Calculated properties

| crystal | space group | system | functional | remark | result |
|---|---|---|---|---|---|
| h-BN | P63/mmc | B on N's site, at the measured lattice, charge -1, spin 1/2, about C3v symmetry, nucleus: B with 2 N at 1.46 Å and 1 B at 1.57 Å, 1.57 Å from the atom with the most spin, mean of 3 alike | r2SCAN on HSE06 geometries | - | boron-11 quadrupole coupling constant (QCC) 4.44 MHz; atomic spin population (Voronoi partitioning) 0.091 electrons |
| zinc-blende AsGa | F-43m | B incorporated on the Ga sublattice paired with an As monovacancy, charge 0, spin 1/2, about Cs symmetry, nucleus: B with 3 As at 2.06 to 2.07 Å, part of the defect and with the most spin | HSE | this charge is never the stable one | boron-11 quadrupole coupling constant (QCC) 0.26 MHz; EFG asymmetry parameter η 0.08; atomic spin population (Voronoi partitioning) 0.612 electrons; s contribution to the site's PAW-sphere spin magnetisation 0.035 electrons; local p-channel spin population (PAW-sphere projection) 0.250 electrons |
| w-AlN | - | B incorporated on the Al sublattice paired with an Al monovacancy, charge -1, spin 1, about C1 symmetry, nucleus: B with 4 N at 1.59 to 1.66 Å, part of the defect, 1.59 Å from the atom with the most spin | r2SCAN on HSE06 geometries | - | boron-11 quadrupole coupling constant (QCC) -0.39 MHz; atomic spin population (Voronoi partitioning) -0.016 electrons |